When the reaction CrO2Cl2 + (CH3)2NNH2 → CrO2(CH3N(CH3)NH)Cl + HCl in the gas phase is calculated with transition-state theory with Eckart tunneling on PBE0-D3(BJ)//ωB97X-D3(BJ) (remark: the same calculation in ωB97M-V missed its lab check on rates; part of the path wasn't followed, so the barrier may be higher), the log10 of the rate constant in cm³ molecule⁻¹ s⁻¹ (100 °C, high-pressure limit) is -18.3, the log10 of the rate constant in cm³ molecule⁻¹ s⁻¹ (200 °C, high-pressure limit) is -17.8, the log10 of the rate constant in cm³ molecule⁻¹ s⁻¹ (300 °C, high-pressure limit) is -17.4 and the log10 of the rate constant in cm³ molecule⁻¹ s⁻¹ (400 °C, high-pressure limit) is -17.1. We ran transition-state theory with Eckart tunneling on ωB97M-V//ωB97X-D3(BJ) on the gas-phase protolysis MgCp2 + CH3OH → Mg(CH3O)Cp + CpH (remark: this method missed its lab check on rates) and found that its log10 of the rate constant in cm³ molecule⁻¹ s⁻¹ (100 °C, high-pressure limit) is -16.5, its log10 of the rate constant in cm³ molecule⁻¹ s⁻¹ (200 °C, high-pressure limit) is -15.8, its log10 of the rate constant in cm³ molecule⁻¹ s⁻¹ (300 °C, high-pressure limit) is -15.4 and its log10 of the rate constant in cm³ molecule⁻¹ s⁻¹ (400 °C, high-pressure limit) is -15.1. We ran transition-state theory with Eckart tunneling on CCSD(T)//ωB97X-D3(BJ) on the homogeneous gas-phase protolytic reaction between Al(C2H5)(CH3O)2 and CH3OH producing Al(CH3O)3 and C2H6 (remark: the same calculation in ωB97M-V missed its lab check on rates; overstated, as the saddle lies below the reactants) and found that its log10 of the rate constant in cm³ molecule⁻¹ s⁻¹ (100 °C, high-pressure limit) is -13.5, its log10 of the rate constant in cm³ molecule⁻¹ s⁻¹ (200 °C, high-pressure limit) is -13.7, its log10 of the rate constant in cm³ molecule⁻¹ s⁻¹ (300 °C, high-pressure limit) is -13.9 and its log10 of the rate constant in cm³ molecule⁻¹ s⁻¹ (400 °C, high-pressure limit) is -13.9. We ran transition-state theory with Eckart tunneling on PW6B95-D3(BJ)//ωB97X-D3(BJ) on the homogeneous gas-phase silylation step GeH4 + Si2Cl6 → GeH3SiCl3 + SiHCl3 (remark: not checked against measurements) and found that its log10 of the rate constant in cm³ molecule⁻¹ s⁻¹ (100 °C, high-pressure limit) is -49.2, its log10 of the rate constant in cm³ molecule⁻¹ s⁻¹ (200 °C, high-pressure limit) is -41.6, its log10 of the rate constant in cm³ molecule⁻¹ s⁻¹ (300 °C, high-pressure limit) is -36.6 and its log10 of the rate constant in cm³ molecule⁻¹ s⁻¹ (400 °C, high-pressure limit) is -33.0. We ran transition-state theory with Eckart tunneling on r2SCAN-D4//ωB97X-D3(BJ) on the gas-phase insertion Ti(N(CH3)2)2Cl2 + SiF2 → Ti(N(CH3)2)2(SiClF2)Cl (remark: the same calculation in ωB97M-V missed its lab check on rates; a lower saddle may exist; overstated, as the saddle lies below the reactants; may be far slower at low pressure) and found that its log10 of the rate constant in cm³ molecule⁻¹ s⁻¹ (100 °C, high-pressure limit) is -11.0, its log10 of the rate constant in cm³ molecule⁻¹ s⁻¹ (200 °C, high-pressure limit) is -11.9, its log10 of the rate constant in cm³ molecule⁻¹ s⁻¹ (300 °C, high-pressure limit) is -12.5 and its log10 of the rate constant in cm³ molecule⁻¹ s⁻¹ (400 °C, high-pressure limit) is -12.8. When the gas-phase protolysis Ir(CH2CHCHCH2)Cp + HI → Ir(CH2CHCHCH2)I + CpH is calculated with transition-state theory with Eckart tunneling on PBE0-D3(BJ)//ωB97X-D3(BJ) (remark: the same calculation in ωB97M-V missed its lab check on rates), the log10 of the rate constant in cm³ molecule⁻¹ s⁻¹ (100 °C, high-pressure limit) is -26.0, the log10 of the rate constant in cm³ molecule⁻¹ s⁻¹ (200 °C, high-pressure limit) is -23.3, the log10 of the rate constant in cm³ molecule⁻¹ s⁻¹ (300 °C, high-pressure limit) is -21.6 and the log10 of the rate constant in cm³ molecule⁻¹ s⁻¹ (400 °C, high-pressure limit) is -20.3. We ran transition-state theory with Eckart tunneling on r2SCAN-D4//ωB97X-D3(BJ) on the homogeneous gas-phase protolytic reaction between NbCl5 and CH3SH producing Nb(CH3S)Cl4 and HCl (remark: the same calculation in ωB97M-V missed its lab check on rates) and found that its log10 of the rate constant in cm³ molecule⁻¹ s⁻¹ (100 °C, high-pressure limit) is -15.3, its log10 of the rate constant in cm³ molecule⁻¹ s⁻¹ (200 °C, high-pressure limit) is -15.1, its log10 of the rate constant in cm³ molecule⁻¹ s⁻¹ (300 °C, high-pressure limit) is -14.9 and its log10 of the rate constant in cm³ molecule⁻¹ s⁻¹ (400 °C, high-pressure limit) is -14.7. We ran transition-state theory with Eckart tunneling on r2SCAN-D4//ωB97X-D3(BJ) on the gas-phase ligand exchange Ti(CH3)Cl3 + SiH2I2 → Ti(CH3)Cl2I + SiH2ClI (remark: not checked against measurements) and found that its log10 of the rate constant in cm³ molecule⁻¹ s⁻¹ (100 °C, high-pressure limit) is -28.7, its log10 of the rate constant in cm³ molecule⁻¹ s⁻¹ (200 °C, high-pressure limit) is -25.9, its log10 of the rate constant in cm³ molecule⁻¹ s⁻¹ (300 °C, high-pressure limit) is -24.0 and its log10 of the rate constant in cm³ molecule⁻¹ s⁻¹ (400 °C, high-pressure limit) is -22.7. We ran transition-state theory with Eckart tunneling on ωB97M-V//ωB97X-D3(BJ) on the reaction MoO2Br2 + CH3C(O)OH → MoO2(CH3C(O)O)Br + HBr in the gas phase (remark: this method missed its lab check on rates) and found that its log10 of the rate constant in cm³ molecule⁻¹ s⁻¹ (100 °C, high-pressure limit) is -19.4, its log10 of the rate constant in cm³ molecule⁻¹ s⁻¹ (200 °C, high-pressure limit) is -18.5, its log10 of the rate constant in cm³ molecule⁻¹ s⁻¹ (300 °C, high-pressure limit) is -17.9 and its log10 of the rate constant in cm³ molecule⁻¹ s⁻¹ (400 °C, high-pressure limit) is -17.4. We ran transition-state theory with Eckart tunneling on CCSD(T)//ωB97X-D3(BJ) on the gas-phase oxidative addition CuCp + H2O → CuHCp(OH) (remark: the same calculation in ωB97M-V missed its lab check on rates; may be far slower at low pressure; its basis overbinds saddles with such heavy atoms, so the barrier is probably too low) and found that its log10 of the rate constant in cm³ molecule⁻¹ s⁻¹ (100 °C, high-pressure limit) is -20.5, its log10 of the rate constant in cm³ molecule⁻¹ s⁻¹ (200 °C, high-pressure limit) is -18.8, its log10 of the rate constant in cm³ molecule⁻¹ s⁻¹ (300 °C, high-pressure limit) is -17.6 and its log10 of the rate constant in cm³ molecule⁻¹ s⁻¹ (400 °C, high-pressure limit) is -16.8. When the bimolecular gas-phase abstraction step GeH3 + SiCl4 → GeH3Cl + SiCl3 is calculated with transition-state theory with Eckart tunneling on ωB97M-V//ωB97X-D3(BJ), the log10 of the rate constant in cm³ molecule⁻¹ s⁻¹ (100 °C, high-pressure limit) is -25.1, the log10 of the rate constant in cm³ molecule⁻¹ s⁻¹ (200 °C, high-pressure limit) is -22.4, the log10 of the rate constant in cm³ molecule⁻¹ s⁻¹ (300 °C, high-pressure limit) is -20.6 and the log10 of the rate constant in cm³ molecule⁻¹ s⁻¹ (400 °C, high-pressure limit) is -19.4. When the homogeneous gas-phase protolytic reaction between W(CH3O)2F4 and CH3OH producing W(CH3O)3F3 and HF is calculated with transition-state theory with Eckart tunneling on PW6B95-D3(BJ)//ωB97X-D3(BJ) (remark: the same calculation in ωB97M-V missed its lab check on rates), the log10 of the rate constant in cm³ molecule⁻¹ s⁻¹ (100 °C, high-pressure limit) is -22.7, the log10 of the rate constant in cm³ molecule⁻¹ s⁻¹ (200 °C, high-pressure limit) is -21.1, the log10 of the rate constant in cm³ molecule⁻¹ s⁻¹ (300 °C, high-pressure limit) is -20.0 and the log10 of the rate constant in cm³ molecule⁻¹ s⁻¹ (400 °C, high-pressure limit) is -19.2. When the gas-phase insertion SiH(N(CH3)2)3 + SiCl2 → CH3N(CH3)Si(N(CH3)2)(SiHCl2)N(CH3)CH3 is calculated with transition-state theory with Eckart tunneling on PBE0-D3(BJ)//ωB97X-D3(BJ) (remark: the same calculation in ωB97M-V missed its lab check on rates; may be far slower at low pressure), the log10 of the rate constant in cm³ molecule⁻¹ s⁻¹ (100 °C, high-pressure limit) is -16.9, the log10 of the rate constant in cm³ molecule⁻¹ s⁻¹ (200 °C, high-pressure limit) is -16.6, the log10 of the rate constant in cm³ molecule⁻¹ s⁻¹ (300 °C, high-pressure limit) is -16.3 and the log10 of the rate constant in cm³ molecule⁻¹ s⁻¹ (400 °C, high-pressure limit) is -16.1. When the gas-phase protolysis SiHI2N(CH3)2 + HI → SiI3N(CH3)2 + H2 is calculated with transition-state theory with Eckart tunneling on PBE0-D3(BJ)//ωB97X-D3(BJ) (remark: the same calculation in ωB97M-V missed its lab check on rates), the log10 of the rate constant in cm³ molecule⁻¹ s⁻¹ (100 °C, high-pressure limit) is -31.9, the log10 of the rate constant in cm³ molecule⁻¹ s⁻¹ (200 °C, high-pressure limit) is -28.1, the log10 of the rate constant in cm³ molecule⁻¹ s⁻¹ (300 °C, high-pressure limit) is -25.6 and the log10 of the rate constant in cm³ molecule⁻¹ s⁻¹ (400 °C, high-pressure limit) is -23.8. We ran transition-state theory with Eckart tunneling on r2SCAN-D4//ωB97X-D3(BJ) on TaH2I3 + AlH3 → TaH3I2 + AlH2I (gas-phase ligand exchange) (remark: not checked against measurements; in ωB97M-V at 300 °C it's limited by collisions, so only an upper bound; overstated, as the saddle lies below the reactants; the pair may be trapped as a complex) and found that its log10 of the rate constant in cm³ molecule⁻¹ s⁻¹ (100 °C, high-pressure limit) is -9.5, its log10 of the rate constant in cm³ molecule⁻¹ s⁻¹ (200 °C, high-pressure limit) is -9.4, its log10 of the rate constant in cm³ molecule⁻¹ s⁻¹ (300 °C, high-pressure limit) is -9.3 and its log10 of the rate constant in cm³ molecule⁻¹ s⁻¹ (400 °C, high-pressure limit) is -9.3. We ran transition-state theory with Eckart tunneling on r2SCAN-D4//ωB97X-D3(BJ) on the gas-phase protolysis MoOCl3F + HF → MoOCl2F2 + HCl (remark: the same calculation in ωB97M-V missed its lab check on rates) and found that its log10 of the rate constant in cm³ molecule⁻¹ s⁻¹ (100 °C, high-pressure limit) is -15.5, its log10 of the rate constant in cm³ molecule⁻¹ s⁻¹ (200 °C, high-pressure limit) is -15.0, its log10 of the rate constant in cm³ molecule⁻¹ s⁻¹ (300 °C, high-pressure limit) is -14.7 and its log10 of the rate constant in cm³ molecule⁻¹ s⁻¹ (400 °C, high-pressure limit) is -14.5.